Ru(0001), with a full layer of H in fcc hollows, C atom (in a molecule with no bond to the surface; bonded to N and 2 C; C-N 1.36 Å, C-C 1.40 to 1.41 Å) of intact adsorbed benzotriazole, coverage 0.99 per nm² by RPBE ΔSCF on r2SCAN+rVV10 geometries (remark: not checked against measurements; a charge-transfer final state, so the main line may lie higher) -> core-level C 1s binding-energy shift (relative to C bonded to N and 2 C in gaseous benzotriazole, 1.36, 1.39 and 1.41 Å from its heavy neighbours, after adding the adsorbate-free surface's work function) -1.26 eV
intermediate of the gas-phase ligand exchange Pt(acac)2 + AlI3 → Pt(acac)I + Al(acac)I2, singlet, with both the old and the new bonds, off the path; acac: acetylacetonate by ωB97X-D3(BJ) -> platinum–oxygen distance for the bond that the reaction cleaves 2.06 angstrom, Mayer bond order of the Pt–O bond broken in the reaction 0.35, aluminum–iodine distance for the bond that the reaction cleaves 2.86 angstrom, Mayer bond order of the Al–I bond broken in the reaction 0.51, distance between the Pt and I atoms that become bonded in the reaction 2.55 angstrom, Mayer bond order for the platinum–iodine bond established in the course of the reaction 0.77
Si(CH3)3(N(C(CH3)(NCH3))(CH3))–Ni(111) adsorption system by r2SCAN+rVV10//rev-vdW-DF2 (remark: the same calculation in rev-vdW-DF2 missed its lab check) -> surface binding energy of the adsorbate, E_b (negative if bound) -1.87 eV, energy of formation from CH4(g), NH3(g), SiH4(g) and H2(g) 3.71 eV
wurtzite InN [P63mc], interstitial Ag by DD-RSH-CAM (remark: a lower state may be missing; this method missed its lab check) -> max. stable charge state q 1 e, lowest stable defect charge state 0.00 e
gas-phase reaction WOF4 + (CH3)2NNH2 → WO(CH3N(CH3)NH)F3 + HF by PW6B95-D3(BJ)//ωB97X-D3(BJ) (remark: the same calculation in ωB97M-V missed its lab check on transition metals' reaction enthalpies) -> heat of reaction ΔH at 298 K -7.3 kJ/mol
O-covered GaAs(110) at a coverage of 8.9 O atoms/nm², starting from the clean surface, reaction 1/2 O2(g) → O(surface), 1.35 nm² slab cell by r2SCAN+rVV10 (remark: this method missed its lab check on metals; a rebuilt layer, which a real surface needn't reach) -> mean differential reaction energy over the range from zero to this coverage -2.59 eV, mean differential reaction energy over the coverage step from 4.4 per nm² to this coverage -2.57 eV
ZrSiO4 [I41/amd], Ag on Si's site by r2SCAN with HSE06 band edges (remark: such peaks were too low in GaN) -> PL peak position for radiative electron capture by the -1 charge state 2.63 eV
amorphous In-Ga-Zn oxide (In:Ga:Zn = 1:1:4), O atom (neighbours Zn at 1.94 Å (which has 4 O), Zn at 1.98 Å (4 O), Zn at 2.01 Å (4 O), Zn at 2.17 Å (5 O); 2.06 Å from the defect) at an O vacancy (charge +2; the missing O was bonded to 4 Zn; nearest metals Zn at 1.9 Å, Zn at 2.0 Å, Zn at 2.2 Å, Zn at 2.5 Å and Zn at 3.4 Å) by r2SCAN with half a core hole (remark: such values missed their lab check; a learned potential made the glass; includes a lasting rearrangement of the glass) -> O K-edge absorption onset shift relative to the same atom without the defect -1.09 eV, ΔE_centroid (O K-edge XAS, relative to the same atom without the defect) -0.02 eV
quartz (SiO2) [P3_221, no. 154], Zr replacing Si next to a Cu interstitial defect, charge 0, spin 1/2, about C1 symmetry, nucleus: Zr with 4 O at 1.93 to 2.00 Å and 1 Cu at 2.61 Å, part of the defect, 2.61 Å from the atom with the most spin by hybrid DFT (HSE06) (remark: hardly checked against measurements for such a metal; this charge is never the stable one; the isotropic part is numerically unsure by about 3 MHz; the isotropic part lacks core polarization) -> ⁹¹Zr principal hyperfine coupling constant of smallest magnitude -153 MHz, ⁹¹Zr principal hyperfine coupling constant of intermediate magnitude -160 MHz, zirconium-91 principal hyperfine coupling (largest in magnitude) -191 MHz
substitutional In on an Si site near the amorphous SiO2/amorphous InGaZnO4 interface, z = 5.8 Å into a-SiO2 (z = 0 at interface 2), bonding neighbors: 4 O by hybrid DFT (HSE06) (remark: one site in one model) -> M_tot (spin) for charge state 0 1 Bohr magnetons, shortest bond length of the In atom, to O, charge state 0 1.931 angstrom, net atomic charge on the In atom from IAO population analysis, charge state 0 1.40 e, Hirshfeld spin population of the most spin-polarized atom, O, charge state 0 0.50 Bohr magnetons
alpha-Ga2O3 [R-3c], interstitial Ar by r2SCAN with HSE06 band edges (remark: the carriers may be the host's own; a lower state may be missing; the guest may have taken a host atom's site; an unsure finite-size correction; the host's gap may be too narrow; the carriers probably lie mostly on the host's atoms) -> (4+/3+) CTL above the VBM 0.88 eV, (4+/3+) CTL below the CBM 3.76 eV
hexagonal La2O3, O vacancy next to a H interstitial defect, charge -3, spin 1, on the O site with 4 La at a mean 2.39 Å, about C3v symmetry, nucleus: La with 7 O at 2.34 to 2.76 Å, 4.02 Å from the atom with the most spin, mean of 6 alike by r2SCAN on HSE06 geometries (remark: not fully relaxed) -> N↑ − N↓ in the atom's Voronoi cell 0.004 electrons
elementary step H2O2* → OOH* + H* on PF3-covered Ir(111) with 2.9 preadsorbed PF3 per nm², slab cell with a surface area of 1.03 nm² by harmonic transition-state theory on r2SCAN+rVV10//rev-vdW-DF2 (remark: the same calculation in rev-vdW-DF2 missed its lab check on clean surfaces' barriers; any barrier to entering the layer is left out; may be too fast, as any rise to the separated fragments isn't counted; a reactant or product has no intact minimum; further bonds break past the saddle) -> log10 γ (reaction probability per gas-phase collision with the surface, no blocking by the layer, 300 °C) -0.6
perovskite SrZrO3 with 1 Sc_Zr and 1 Ta_Zr substitutions in 8 formula units, lowest-energy configuration found, relaxed to zero stress, space group P-1 by r2SCAN+rVV10 (remark: not checked against measurements) -> ECoN(Zr) 6, largest deviation of Zr from its ideal lattice site 0.00 angstrom, average Ta–ligand bond length 1.996 angstrom, minimum Ta bond distance d_min 1.975 angstrom, ECoN(Ta) 6, largest deviation of Ta from its ideal lattice site 0.00 angstrom
WCl5 adsorbed on fluorinated monoclinic ZrO2(-111), with 18.0 F per nm², coverage 0.75 per nm², intact by RPBE-D3//r2SCAN+rVV10 (remark: not checked against measurements; the surface is metastable, as it has a lower form; a bond of the surface opens) -> adsorption energy, negative when adsorption is favourable -0.40 eV
GaSb-I, O replacing Sb, charge +1, C3v symmetry, local vibrational mode: the highest of 3, 2-fold degenerate by DFT (r2SCAN) -> ω_harm 371 1/cm, harmonic vibrational frequency (64-site supercell, single k-point) 371 1/cm, harmonic LVM frequency with the defect's ¹⁶O replaced by ¹⁸O 351 1/cm
(10-14) MgCl2 surface, ligand transfer Cl* + Sn(acac)2 → acac* + SnCl(acac), which hands acac to a top Mg atom (originally bonded to 5 Cl), 1.56 nm² slab cell by HSE06-D3(BJ)//r2SCAN+rVV10 (remark: not checked against measurements) -> energy of the most strongly bound state found relative to the separated reactants -1.94 eV, E(separated products) − E(most strongly bound state found) 1.28 eV
amorphous In-Ga oxide (In:Ga = 1:1), O atom (neighbours Ga at 1.82 Å (which has 4 O), Ga at 1.86 Å (5 O), In at 2.09 Å (5 O)), defect-free, quenched sample 6 by DFT (r2SCAN) (remark: not checked against measurements; a learned potential made the glass) -> O 1s binding energy shift without final-state effects, relative to the O average in the defect-free film 0.23 eV
cubic Hf1 N1 [Fm-3m, no. 225], vacancy-mediated migration of Cd, on the N sublattice, in a pair with one N vacancy by DFT (r2SCAN) -> Bader atomic charge of cadmium in the transition-state configuration -1.03 e, local magnetic moment on Cd in the transition state 0 Bohr magnetons, transition-state relaxation volume 24.9 Å³, closest Cd-N contact in the saddle-point configuration 2.11 angstrom, closest Cd-Hf contact in the saddle-point configuration 2.50 angstrom
monoclinic HfO2 [P2_1/c, no. 14], Nb replacing Hf next to an O vacancy, charge -3, spin 1, on the O site with 3 Hf at a mean 2.08 Å, about C1 symmetry, nucleus: Hf with 7 O at 2.04 to 2.26 Å, 3.85 Å from the atom with the most spin by PBEsol on HSE06 geometries (remark: the ground state is unsure) -> N↑ − N↓ in the atom's Voronoi cell 0.004 electrons
beta-Si3N4, C replacing Si next to Hf replacing Si, spin-polarized, total moment 1 μB at charge state +1 and 0 μB at charge state 0, not the lowest-energy structure but a metastable one at charge state 0 by DD-r2SCAN (remark: such values missed their lab check) -> vertical PL energy, conduction band electron captured by the defect at q = +1 4.22 eV, vertical photoionization energy for electron emission from charge state 0 6.28 eV, vertical emission energy for recombination of a valence band hole with the defect in charge state 0 0.67 eV, Franck-Condon photoionization energy for hole release from charge +1 2.73 eV
cubic In1 P1 [F-43m, no. 216], Mn_In at the P core of the 90° Shockley partial dislocation, Burgers vector 1/6⟨112⟩, line along ⟨110⟩, glide plane (111), core structure: glide set, with the double-period reconstruction, one defect per 16.7 Å of line by DFT (r2SCAN) -> shortest interatomic distance from Mn in the bulk crystal (charge state -1) 2.46 angstrom, Löwdin atomic charge on Mn in the bulk (q = -1) 1.09 e, Hirshfeld magnetic moment of Mn in the bulk in charge state -1 4.35 Bohr magnetons
dissociation of adsorbed H2O2 into 2 adsorbed OH on Mo(110) at an acac precoverage of 2.3 nm⁻², 1.75 nm² cell, acac: acetylacetonate by RPBE//rev-vdW-DF2 (remark: the layer rearranges into a lower form than its reference; the layer has a lower arrangement that the search missed; no saddle, as the path falls straight to the products; a reactant or product has no intact minimum) -> E_max(proposed path) − E(separately adsorbed products) 4.62 eV
chlorine interstitial (Cl_i) in a-In-Ga-Zn-O with In:Ga:Zn = 2:3:1, at a site hosting a chloride anion at q = -1, Cl coordinated to two In (2.55 Å, 2.76 Å), E_F = E_C, ½Cl2 reference by hybrid DFT (HSE06) (remark: a learned potential made the glass; not checked against measurements; one site in one model; includes a lasting rearrangement of the glass) -> E_f (q = -1) -0.56 eV